Computed values

Y- and V-codoped o-ZrO<sub>2</sub> (Pca2₁), Y at 6.25% and V at 6.25% of the cation sublattice, 0 GPa, Zr<sub>28</sub>Y<sub>2</sub>V<sub>2</sub>O<sub>64</sub> quasirandom supercell, single configuration, single domain, 1-axis on the long axis, 3-axis on the polarization vector as defined from cubic fluorite
functional: HSE06
remark: not checked against measurements; the polar phase is strongly distorted; uncertain, as one strain is very soft
piezoelectric strain constant d<sub>31</sub>: 15.9 pm/V
piezoelectric strain constant d<sub>32</sub>: -21.4 pm/V
piezoelectric strain constant d<sub>15</sub>: -21.8 pm/V
piezoelectric strain constant d<sub>24</sub>: 19.6 pm/V